Calculated properties

VNi2Te2Se in P2_1/m, No. 11
functional: r2SCAN+rVV10
g(E_F): 0.40 per eV per atom

CsV3[BP2O8(OH)2]2·2H2O in C2/m, No. 12
functional: DFT-HSE06
largest sphere-integrated V moment magnitude: 1.57 μ_B

SnPd3Ca2Ge4 in P-4m2, No. 115
functional: DFT-r2SCAN
Ca 3d partial density of states at the Fermi level per eV per Ca atom: 0.24
Pd 4d partial density of states at the Fermi level per eV per Pd atom: 0.22
Sn 5s partial density of states at the Fermi level per eV per Sn atom: 0.035
Sn 5p partial density of states at the Fermi level per eV per Sn atom: 0.14
Ge 4s partial density of states at the Fermi level per eV per Ge atom: 0.051
Ge 4p partial density of states at the Fermi level per eV per Ge atom: 0.39

MgMnSe2 in P-4m2
functional: r2SCAN+rVV10
spacing between the uppermost valence band and the next one of like spin: 0.00 eV

AlZr5Sb2 in I4/mcm, No. 140
functional: DFT-r2SCAN
ΔE_f: -0.76 eV per atom

CdNa4H6 in Cc, No. 9
functional: DFT-r2SCAN
electron occupation of the 4d subshell per cadmium atom: 9.9
occupied Cd 4d band centre relative to the VBM: -7.08 eV
electron occupation of the 1s subshell per hydrogen atom: 1.6
occupied H 1s band centre relative to the VBM: -1.09 eV

YbPbF7 in P2_1, No. 4
functional: DFT-r2SCAN
mean Bader effective charge Q_B of Pb: 2.57 e
mean Bader effective charge Q_B of Yb: 2.40 e
mean Bader effective charge Q_B of F: -0.71 e

C34H22N4O8 in P-1, No. 2
functional: r2SCAN+rVV10
first-neighbor distance r(H–O): 1.01 angstrom
first-neighbor distance r(C–H): 1.08 angstrom
first-neighbor distance r(H–N): 1.11 angstrom
first-neighbor distance r(C–O): 1.22 angstrom
first-neighbor distance r(C–N): 1.32 angstrom
smallest carbon–carbon separation d_min: 1.36 angstrom